Computed values

1. perovskite CaTiO3 with 4 Nd for Ca and 4 Al for Ti in 8 formula units, one quasi-random cell, stress-free, space group P1, pseudocubic axes a ≤ b ≤ c, single domain at 0 K and fixed strain: DFT (PBEsol) (remark: the same calculation in r2SCAN+rVV10 missed its lab check; the perovskite cell's tilts and polarity may come from its cation order; the cell is polar, so this may be a frozen ferroelectric's response; r2SCAN+rVV10 overestimates undoped CaTiO3's permittivity) orientationally averaged static dielectric constant 41.3, total (electronic + ionic) dielectric constant along a 44.9, static dielectric constant along b 35.5, static dielectric constant along c 43.4
2. (Sc, N)-codoped rock-salt MgO (1 Sc replacing Mg, 1 N replacing O, 16 formula units), lowest arrangement found, stress-free, space group I4mm, pseudocubic axes a ≤ b ≤ c, single domain at 0 K and fixed strain: r2SCAN+rVV10 with PBEsol's Born charges and ε∞ (remark: this method missed its lab check; r2SCAN+rVV10 misses the rise in permittivity seen in real (Be,Mg)O films) orientationally averaged static dielectric constant 10.7, total (electronic + ionic) dielectric constant along a 10.6, static dielectric constant along b 10.6, static dielectric constant along c 10.9
3. ZrO$_{2}$ in the monoclinic P21/c phase with cation-site fractions of 12.5% Y and 6.25% Si and a compensating O-site vacancy fraction of 3.12%, stress-free, one quasi-random Zr26Y4Si2O62 cell: HSE06 hybrid DFT (remark: the monoclinic phase is strongly distorted) ⟨ε^S⟩, static relative permittivity 18.0, smallest principal component of the clamped static dielectric tensor 16.0, intermediate principal value of the clamped static dielectric tensor 17.9, greatest principal value of the static relative permittivity tensor at zero strain change 20.2
4. monoclinic (P21/c) ZrO2 with Ga on 9.38% of the cation sites and V on 9.38% of the cation sites, stress-free, one quasi-random Zr26Ga3V3O64 cell: DFT-LDA ⟨ε^S⟩, static relative permittivity 22.3, smallest principal component of the clamped static dielectric tensor 17.4, intermediate principal value of the clamped static dielectric tensor 23.7, greatest principal value of the static relative permittivity tensor at zero strain change 25.8
5. P21/c ZrO$_{2}$ with 6.25% of the cations replaced by Ca, charge-balanced by O vacancies at 3.12% site concentration, clamped to the polar phase's (001) plane at 0% biaxial strain, in its own lowest orientation, one quasi-random Zr30Ca2O62 cell: r2SCAN meta-GGA (remark: not checked against measurements) ⟨ε^S⟩, static relative permittivity 19.5, static ε$_{zz}$ at fixed strain, z along the film normal, the long axis along z and the twofold axis normal to z 16.8, direction-averaged optical permittivity 4.72, smallest principal component of the clamped static dielectric tensor 16.6, intermediate principal value of the clamped static dielectric tensor 20.7, greatest principal value of the static relative permittivity tensor at zero strain change 21.1
6. perovskite CaTiO3 with 1 La for Ca and 1 K for Ca in 8 formula units, lowest arrangement found, stress-free, space group R3, pseudocubic axes a ≤ b ≤ c, single domain at 0 K and fixed strain: r2SCAN+rVV10 with PBEsol's Born charges and ε∞ (remark: this method missed its lab check; the perovskite cell's tilts and polarity may come from its cation order; a very soft mode makes the permittivity uncertain along one axis; the cell is polar, so this may be a frozen ferroelectric's response; r2SCAN+rVV10 overestimates undoped CaTiO3's permittivity) orientationally averaged static dielectric constant 144, total (electronic + ionic) dielectric constant along a 144, static dielectric constant along b 144, static dielectric constant along c 144
7. Mg/Ta co-doped tetragonal Hf$_{0.5}$Zr$_{0.5}$O$_{2}$ (P42/nmc) with 3.12% Mg and 6.25% Ta on the cation sites, stress-free, one quasi-random Zr15Hf14Ta2MgO64 cell: DFT-LDA (remark: the same calculation in r2SCAN+rVV10 missed its lab check; functionals disagree widely) ⟨ε^S⟩, static relative permittivity 56.4, smallest principal component of the clamped static dielectric tensor 20.1, intermediate principal value of the clamped static dielectric tensor 65.8, greatest principal value of the static relative permittivity tensor at zero strain change 83.4
8. monoclinic (P21/c) HfO2 with Ho on 6.25% of the cation sites and compensating vacancies on 1.56% of the O sites, stress-free, one quasi-random Hf30Ho2O63 cell: r2SCAN meta-GGA ⟨ε^S⟩, static relative permittivity 17.4, smallest principal component of the clamped static dielectric tensor 14.7, intermediate principal value of the clamped static dielectric tensor 17.9, greatest principal value of the static relative permittivity tensor at zero strain change 19.5